First-principles data

DFT-PBEsol run on ZnPtBa (No. 187) finished: compression modulus = 60 GPa
r2SCAN+D3(BJ) run on Ga2In2TeSe2S (No. 6) finished: compression modulus = 26 GPa
DFT-PBEsol run on Al5RhRu4 (No. 83) finished: compression modulus = 219 GPa
SevenNet-l3i5 (machine-learned potential) run on NiZrHfGeSi (No. 8) finished: compression modulus = 156 GPa
DFT-PBEsol run on In4Ni4CaNa (No. 2) finished: compression modulus = 67 GPa
DFT-PBEsol run on NbV5 (P-3m1) finished: compression modulus = 192 GPa
DFT-PBEsol run on Cu3InO2 (No. 64) finished: compression modulus = 58 GPa
PET-OMAD-S (machine-learned potential) run on Al2In3P4Sb (No. 160) finished: compression modulus = 63 GPa
PET-MAD-S 1.6 (machine-learned potential) run on Al2Rh3IrW2 (No. 107) finished: compression modulus = 218 GPa
DFT-PBEsol run on Hf3Se4 (No. 12) finished: compression modulus = 89 GPa
DFT (r2SCAN) run on CdPd3 (No. 194) finished: compression modulus = 151 GPa
Stillinger-Weber (force field) run on Cd3Zn5S2Se4Te2 (No. 8) finished: compression modulus = 68 GPa